DFT results

UCoC₂ (uranium cobalt carbide) in Amm2, no. 38 | DFT (r2SCAN) | theoretical density 10.96 g cm⁻³ | E_hull (compound itself excluded from the hull) 25 meV atom⁻¹ | cohesive energy of the solid 6.52 eV atom⁻¹ | density of states at the Fermi energy 0.45 per eV per atom
Li₂CrF₅ (lithium chromium fluoride) in C2/m, no. 12 | r²SCAN+U | theoretical density 3.02 g cm⁻³ | E_hull (compound itself excluded from the hull) 67 meV atom⁻¹
Sr₂IrH₆ (strontium iridium hydride) in Fm3̄m, no. 225 | DFT (r2SCAN) | theoretical density 5.58 g cm⁻³ | E_hull (compound itself excluded from the hull) 10 meV atom⁻¹ | cohesive energy of the solid 3.43 eV atom⁻¹ | density of states at the Fermi energy 0.14 per eV per atom
titanium(II) bromide in P3̄m1, no. 164 | r²SCAN+rVV10 | theoretical density 4.43 g cm⁻³ | E_hull (compound itself excluded from the hull) -37 meV atom⁻¹ | cohesive energy of the solid 3.99 eV atom⁻¹; vs experiment: density = 4.66 g/cm³ (CdI2 type, X-ray diffraction)
Cu₂SrGeSe₄ in Ama2, no. 40 | r²SCAN+rVV10 | theoretical density 5.34 g cm⁻³ | E_hull (compound itself excluded from the hull) 13 meV atom⁻¹ | cohesive energy of the solid 3.94 eV atom⁻¹; vs experiment: density = 5.279 g/cm³ (orthorhombic, single crystal, from X-ray cell)
LuCuSi (lutetium copper silicide) in P6₃/mmc, no. 194 | DFT (r2SCAN) | theoretical density 8.50 g cm⁻³ | E_hull (compound itself excluded from the hull) -44 meV atom⁻¹ | cohesive energy of the solid 4.98 eV atom⁻¹ | density of states at the Fermi energy 0.34 per eV per atom
NaBa₄Al₃N₆ (sodium barium aluminum nitride) in Im3̄m, no. 229 | DFT (r2SCAN) | theoretical density 4.11 g cm⁻³ | E_hull (compound itself excluded from the hull) 489 meV atom⁻¹ | cohesive energy of the solid 4.05 eV atom⁻¹
Mg-Ir-Al compound Mg₆Ir₇Al₁₆ in Fm3̄m, no. 225 | DFT (r2SCAN) | theoretical density 6.93 g cm⁻³ | E_hull (compound itself excluded from the hull) -32 meV atom⁻¹ | cohesive energy of the solid 4.75 eV atom⁻¹ | density of states at the Fermi energy 0.40 per eV per atom
LiLaGe2 in Pnma | DFT (r2SCAN) | theoretical density 5.58 g cm⁻³ | E_hull (compound itself excluded from the hull) -67 meV atom⁻¹ | cohesive energy of the solid 4.10 eV atom⁻¹ | density of states at the Fermi energy 0.25 per eV per atom
BaSnS2 in P21/c | r²SCAN+rVV10 | theoretical density 4.74 g cm⁻³ | E_hull (compound itself excluded from the hull) 37 meV atom⁻¹ | cohesive energy of the solid 4.45 eV atom⁻¹; vs experiment: density = 4.65 g/cm³ (monoclinic, calculated from X-ray cell)
ScMo₆S₈ (scandium molybdenum sulfide) in R3̄, no. 148 | r²SCAN+rVV10 | theoretical density 5.55 g cm⁻³ | E_hull (compound itself excluded from the hull) 21 meV atom⁻¹ | cohesive energy of the solid 5.32 eV atom⁻¹ | density of states at the Fermi energy 0.31 per eV per atom
CdI2-type titanium(IV) telluride | DFT (r2SCAN) | theoretical density 5.82 g cm⁻³ | E_hull (compound itself excluded from the hull) -36 meV atom⁻¹ | cohesive energy of the solid 3.90 eV atom⁻¹ | density of states at the Fermi energy 0.38 per eV per atom; vs experiment: density = 6.34 g/cm³ (hexagonal), cohesive energy = 3.84 eV per atom (heats of formation)